DFT results

| formula | symmetry | functional | formation energy [eV per atom] |
|---|---|---|---|
| ordered ZnSe0.25Te0.75 | Amm2 | r²SCAN | -0.61 |